DFT results

Within r2SCAN, HfZr3N4 (Pm-3m) is found to have an energy of formation of -1.92 eV/atom.